Simulation summary

We ran DFT-r2SCAN on Cu2ZnSi (R3m) and found that its Fermi-level DOS projected onto Cu 3d orbitals (per eV per Cu atom) is 0.073, its Fermi-level DOS projected onto Zn 3d orbitals (per eV per Zn atom) is 0.006 and its Fermi-level DOS projected onto Si 3p orbitals (per eV per Si atom) is 0.21.